Simulation summary

Crystal  Space group  Case  Method  Remark  Result
Zn₇MgSe₈  F4̄3m  substitutional Ta impurity at the Mg site, an ordered alloy  DFT-HSE06  a further charge may be stable  upper limit of the stable charge-state range 3 e; lowest stable charge state q 0.00 e
InAl3As4  P-43m  Rh on Al's site, an ordered alloy  DD-RSH-CAM  -  upper limit of the stable charge-state range 1 e; lowest stable charge state q -2 e
rock-salt PbSe  Fm-3m  interstitial Au  DFT-HSE06  a lower state may be missing; this method missed its lab check  upper limit of the stable charge-state range 1 e; lowest stable charge state q 0.00 e
wurtzite InN  P6₃mc  substitutional Pt impurity at the In site  r2SCAN with HSE06 band edges  a lower state may be missing; a further charge may be stable; this method missed its lab check  upper limit of the stable charge-state range 3 e
Zn₄SeS₃  P4̄3m  substitutional C impurity at the Zn site, an ordered alloy  DD-RSH-CAM  -  upper limit of the stable charge-state range 2 e; lowest stable charge state q -2 e
Al₃GaP₄  P4̄3m  F interstitial, an ordered alloy  DD-RSH-CAM  a lower state may be missing; this method missed its lab check  upper limit of the stable charge-state range 1 e; lowest stable charge state q -1 e
bixbyite Sc₂O₃  -  substitutional Ag impurity at the Sc site, on the 8a site with 6 O neighbours at a mean 2.12 Å  DD-RSH-CAM  -  upper limit of the stable charge-state range 2 e; lowest stable charge state q -2 e
ZnMgO₂  Pmc2₁  N interstitial, an ordered alloy  DFT-HSE06  a lower state may be missing; a further charge may be stable; this method missed its lab check  upper limit of the stable charge-state range 3 e; lowest stable charge state q -1 e
orthorhombic Sb₂Se₃  -  N interstitial  DFT-HSE06  a lower state may be missing; a further charge may be stable; this method missed its lab check  upper limit of the stable charge-state range 3 e; lowest stable charge state q -3 e
Al₄Sb₃As  P4̄3m  substitutional vanadium impurity at the Al site, an ordered alloy  DD-RSH-CAM  this method missed its lab check  upper limit of the stable charge-state range 0.00 e; lowest stable charge state q -1 e
stibnite (Sb₂S₃)  -  substitutional B impurity at the Sb site, on the 4c site with 6 S neighbours at a mean 2.84 Å  DFT-HSE06  a further charge may be stable  upper limit of the stable charge-state range 0.00 e
InAl3P4  P-43m  interstitial W, an ordered alloy  DFT-HSE06  a lower state may be missing; a charge may not be stable; this method missed its lab check  upper limit of the stable charge-state range 3 e
diamond-cubic Ge  -  substitutional Nb atom  r2SCAN with HSE06 band edges  a further charge may be stable; this method missed its lab check  upper limit of the stable charge-state range 0.00 e; lowest stable charge state q -1 e
tetragonal TiPbO₃  P4mm  substitutional vanadium impurity at the Pb site  DD-RSH-CAM  this method missed its lab check  upper limit of the stable charge-state range 3 e; lowest stable charge state q -1 e
In3AlAs4  P-43m  Rh on Al's site, an ordered alloy  r2SCAN+rVV10 with HSE06 band edges  a charge may not be stable  upper limit of the stable charge-state range 2 e
BiSbTe₃  P2/m  substitutional Co impurity at the Sb site, an ordered alloy  DFT-HSE06  a further charge may be stable; this method missed its lab check  upper limit of the stable charge-state range 0.00 e; lowest stable charge state q -1 e